Computed values

We ran HSE on a substitutional Pb impurity at the Tl site (site 2 of 2) in Tl2CoGeO6 (R3) (1 out of 8) (remark: doubtful: it includes the strain energy of another functional's geometry) and found that its substitution energy E_sub is 0.1 eV. We ran HSE on a substitutional Fe impurity at the Te site in alpha-TeO2 (1 out of 16) (remark: doubtful: it includes the strain energy of another functional's geometry) and found that its substitution energy E_sub is 0.4 eV. We ran HSE on a substitutional Sb impurity at the Sn site (site 3 of 3) in Sn2CuAu (P-1) (1 out of 12) and found that its substitution energy E_sub is 0.1 eV. We ran r2SCAN+rVV10 on a substitutional Hg impurity at the Al site in AlRh3 (I4/mmm) (1 out of 8) and found that its substitution energy E_sub is 2.5 eV. We ran r2SCAN+rVV10 on a substitutional Sr impurity at the Na site (site 2 of 2) in ScLiNa2Cl6 (R3) (1 out of 6) and found that its substitution energy E_sub is -0.6 eV. We ran HSE on Ag substituting for Ir (next to 12 Ir) in NbIr7 (Fm-3m) (1 in 28) (remark: doubtful) and found that its substitution energy E_sub is 1.2 eV. We ran WC on a substitutional Ge impurity at the Ga site (site 2 of 2) in Al2GaP3 (P3m1) (1 out of 8) (remark: doubtful: it includes the strain energy of another functional's geometry) and found that its substitution energy E_sub is 1.4 eV. We ran r2SCAN+rVV10 on a substitutional F impurity at the O site (3-fold site) in β-CoSO4 (1 out of 32) (remark: not the ground state) and found that its substitution energy E_sub is 1.6 eV. We ran vdW-DF2 on a substitutional In impurity at the Si site in AuPdSrSi2 (I-4m2) (1 out of 10) and found that its substitution energy E_sub is -0.2 eV. We ran GGA-PBEsol on Na substituting for Ca in a sheet of CaTlBr3 (1 in 6) and found that its substitution energy E_sub is 3.6 eV. We ran SOGGA on Cd substituting for In (site 5 of 5) in In7GaTe8 (C2) (1 in 14) and found that its substitution energy E_sub is 0.0 eV. When a substitutional Sb impurity at the Pb site (next to 5 S and 1 Se) in Pb3S2Se (P4/mmm) (1 out of 12) is calculated with r2SCAN+rVV10 (remark: doubtful: it includes the strain energy of another functional's geometry), the substitution energy E_sub is 1.4 eV. We ran vdW-DF-cx on Mg substituting for Ag (next to 12 Ag) in NiAg7 (Fm-3m) (1 in 28) (remark: doubtful: it includes the strain energy of another functional's geometry) and found that its substitution energy E_sub is -0.7 eV. When a substitutional I impurity at the S site (next to 4 Cd) in HgCd3S4 (P-4m2) (1 out of 16) is calculated with r2SCAN+D3(BJ), the substitution energy E_sub is 1.1 eV. We ran r2SCAN+D3(BJ) on a substitutional Ta impurity at the Ga site (site 2 of 2) in gamma-GaSe (R3m) (1 out of 14) and found that its substitution energy E_sub is 2.6 eV. We ran BEEF-vdW on a substitutional Au impurity at the Pd site (site 2 of 3) in Pd3RhHf4 (Pm) (1 out of 12) (remark: doubtful: it includes the strain energy of another functional's geometry) and found that its substitution energy E_sub is 0.5 eV.